CsCl-type RuSi (Pm-3m) was studied in r2SCAN, where its compression modulus equals 279 GPa.

H₄SnNI₃ (R3, #146) was studied in MACE-MPA-0 (machine-learned potential), where its compression modulus equals 9 GPa.

YTeBr (Pmmn) was studied in LDA, where its compression modulus equals 28 GPa.

Within PET-MAD-S 1.6 (machine-learned potential), InSc₃Ag₂ (P4/mmm, #123) is found to have a compression modulus of 71 GPa.

NaLiCdO₂ (C2/m, #12) was studied in PBEsol, where its compression modulus equals 54 GPa.

Within MACE-MPA-0 (machine-learned potential), Y2Sc3AgSe8 (R3m) is found to have a compression modulus of 51 GPa.

BaCuZnGa₂ (I4̄m2, #119) was studied in PET-MAD-S 1.6 (machine-learned potential), where its compression modulus equals 52 GPa.

Within PET-OMAD-S (machine-learned potential), AgCuAl₂S₄ (I4̄, #82) is found to have a compression modulus of 80 GPa.

Within PBEsol, Rh₄Ga₃Ge (P4/mmm, #123) is found to have a compression modulus of 207 GPa.

LaPtAuIn (R3m, #160) was studied in SevenNet-l3i5 (machine-learned potential), where its compression modulus equals 73 GPa.

Within PET-OMat-S (machine-learned potential), Nb₃IrPd₂ (P4/mmm, #123) is found to have a compression modulus of 196 GPa.

Within PET-OMat-S+D3(BJ) (machine-learned potential), AsSBr (P6₃mc, #186) is found to have a compression modulus of 27 GPa.

VFe2ScN (P4/mmm) was studied in PBEsol, where its compression modulus equals 185 GPa.

NiAu8 (I4/mmm) was studied in HSE06, where its compression modulus equals 150 GPa.

Within PBEsol, LaNiAl₂ (Cmcm, #63) is found to have a compression modulus of 83 GPa.

W₅NbRh₂ (P4̄m2, #115) was studied in PET-OMAD-S (machine-learned potential), where its compression modulus equals 276 GPa.

W₂Cr₃Fe (Amm2, #38) was studied in MACE-MPA-0 (machine-learned potential), where its compression modulus equals 246 GPa.

La₂Ni₂Al (Immm, #71) was studied in r2SCAN, where its compression modulus equals 74 GPa.

Within PBEsol, Ba₂NbSnO₆ (P4/mmm, #123) is found to have a compression modulus of 113 GPa.

Within PBEsol, ordered Ba₀.₅Sr₀.₅W₀.₅Mo₀.₅O₄ (I4̄, #82) is found to have a compression modulus of 66 GPa.

InGa₃Al₂Sb₆ (P3m1, #156) was studied in PET-OMat-S (machine-learned potential), where its compression modulus equals 42 GPa.

Within PET-OMat-S (machine-learned potential), CoNi₅ (Cmmm, #65) is found to have a compression modulus of 197 GPa.

Within PBEsol, Ruddlesden–Popper Cs₃Cd₂Cl₇ is found to have a compression modulus of 25 GPa.

Zr₂TiS₃H₃Cl₃ (Cm, #8) was studied in MACE-MPA-0+D3(BJ) (machine-learned potential), where its compression modulus equals 48 GPa.

TiVMoRu (F-43m) was studied in PBEsol, where its compression modulus equals 236 GPa.

Within PBEsol, Ti2RhNi (P4/mmm) is found to have a compression modulus of 193 GPa.

Within MACE-MPA-0 (machine-learned potential), Zr₄Cr (R3̄m, #166) is found to have a compression modulus of 91 GPa.

CaCdMgSi₂ (I4̄m2, #119) was studied in HSE06, where its compression modulus equals 60 GPa.

tetragonal HfO₂ was studied in PBEsol, where its compression modulus equals 207 GPa. Experimentally, HfO2 (PbCl2 type, Pnma) has a bulk modulus of 340 GPa.

beta-brass (CuZn) (Pm-3m) was studied in PBEsol, where its compression modulus equals 141 GPa. In the lab, it shows a bulk modulus of 116.2 GPa (298 K, adiabatic).

Cu4SiGeS4Te2 (Cm) was studied in PBEsol, where its compression modulus equals 77 GPa.

Within PET-OMat-S (machine-learned potential), MgHfNiZn (F4̄3m, #216) is found to have a compression modulus of 105 GPa.